* gaseous Hf(MeCp)2Me(OMe)⁻, doublet, anion of: methoxo(methyl)bis(methylcyclopentadienyl)hafnium: ωB97X-D3(BJ) (remark: more diffuse functions might bind the anion more; the ion is at best metastable) MeCp-Hf-MeCp angle 135 degrees, smallest MeCp-Hf-O angle 106 degrees, largest MeCp-Hf-O angle 107 degrees